* Gd,Si-codoped polar orthorhombic (Pca2_1) HfO2 with Gd on 12.5% and Si on 6.25% of the cation sites and compensating vacancies on 3.12% of the O sites, zero pressure, one Hf26Gd4Si2O62 SQS: LDA (remark: the polar phase is strongly distorted; functionals disagree widely) mean static k value at fixed strain 24.9, static k value along the long a-axis at fixed strain 19.4, ε_22(0), electronic plus ionic, at fixed strain 25.3, static relative permittivity ε_r along the polar c-axis at constant strain 29.9
* monoclinic Hf0.5Zr0.5O2, space group P21/c, doped with magnesium (3.12% of cation sites) and containing 1.56% compensating oxygen vacancies, lattice-matched to the polar phase's (001) plane under -1% biaxial strain, own minimum-energy orientation, cation disorder from a single Zr16Hf15MgO63 SQS: LDA (remark: not checked against measurements) mean static k value at fixed strain 17.6, static relative permittivity perpendicular to the film plane, strain held fixed, long axis along the normal and twofold axis lying in the plane 15.0, tr(ε_∞)/3 5.09, lowest principal low-frequency permittivity at constant strain, electronic plus ionic 14.7, intermediate principal component of the static permittivity tensor (clamped) 18.6, largest principal static dielectric constant at fixed strain 19.6